DFT results

Calculations on Pt2CuAl2 (space group P3m1) with EAM (force field) yield a volume of 15.5 Å³ per atom.
Calculations on Nb₂AlLuO₈ (space group Cm, No. 8) with DFT (PBEsol) yield a static dielectric constant of 18.3.
Calculations on SnPb₂MgSe₄ (space group P2/m, No. 10) with DFT (r2SCAN) yield a highest zone-centre vibration of the computed cell of 181.8 cm⁻¹.
Calculations on MgSc2O (space group R3m) with DFT (r2SCAN) yield a lattice constant a of 3.225 Å, a lattice constant c of 23.17 Å, a density of 3.109 g/cm³ and a mean distance to the nearest neighbour of 2.466 Å.
With DFT (LDA), we obtain for TiW₂Ta₃ (space group P3m1, No. 156) a volume of 16.2 Å³ per atom.
Calculations on Al2B (space group P63/mmc) with SCAN+rVV10 (remark: doubtful) yield a density of states within about 0.2 eV of the Fermi level of 0.373 states/eV per atom.
With DFT (r2SCAN), we obtain for PbCO2Cl (space group C2/m) (-2% biaxial strain in the (010) plane) a lowest optical phonon at the zone centre (negative if imaginary) of 36.21 cm⁻¹, a mean electronic relative permittivity of 4.320 and a long-wavelength refractive index (mean over directions) of 2.079.
Calculations on Ga2Al2PSb3 (space group Cm) with DFT (r2SCAN) yield a volume of 26.7 Å³ per atom.
Calculations on Al₃FeTiZr (space group R3m, No. 160) with AM05 (remark: doubtful: it includes the strain energy of another functional's geometry) yield an energy of mixing from Zr2FeAl3 and Ti2FeAl3 in the R-3m structure of 7.130 meV/atom.
With HSEsol, we obtain for L12 AgCu3 (space group Pm-3m) (on the lattice of PdCu3) a density of states within about 0.2 eV of the Fermi level of 0.282 states/eV per atom.
With DFT (PBEsol), we obtain for Zn₂Pt₂Ge (space group P3̄m1, No. 164) a resistivity times mean free path, ρλ (along c) of 15.08 10⁻¹⁶ Ω m².
With hybrid DFT (HSE06), we obtain for ZnMgTe₂ (space group Pmc2₁, No. 26) a calculated smallest direct gap of 2.539 eV.
With MACE-MPA-0 (machine-learned potential), we obtain for Cu₃SbTe₄ (space group I4̄2m, No. 121) a bulk modulus of 44 GPa.
With PET-OMat-S (machine-learned potential), we obtain for AuNbTiMn (space group P4mm, No. 99) (remark: without LO-TO splitting) a highest zone-center phonon frequency of 234 cm⁻¹.
With rev-vdW-DF2, we obtain for Sn₃TiSe₈ (space group P2/m, No. 10) a density of states within about 0.4 eV of the Fermi level of 0.336 states/eV per atom.
Calculations on Cd4SSe3 (space group Cm) with MACE-MPA-0 (machine-learned potential) (remark: without LO-TO splitting) yield a highest zone-center phonon frequency of 234 cm⁻¹.